The etch step *Zr + *OH + HF(g) + HF(g) → *Zr-F + HF(g) + H2O(g) (HF turning OH into H2O, with a second HF as the proton's relay) on monoclinic ZrO2(001) carrying 7.5 bridging OH groups per nm² (1.07 nm² cell) was studied in RPBE//r2SCAN+rVV10 (remark: not checked against measurements; a better way to the gas may need less), where its energy to remove the two co-adsorbed product molecules to the gas phase equals 0.74 eV.